Compound & Case & Functional & Remark & Segregation energy from a substitutional site in bulk Ru (negative if bound) [eV] \\
\hline
F solute at the (11-23)[1-100] symmetrical tilt grain boundary in hcp Ru & minimum-energy interstitial configuration, one solute per 0.83 nm² & DFT-r2SCAN & this method missed its lab check & -1.74 \\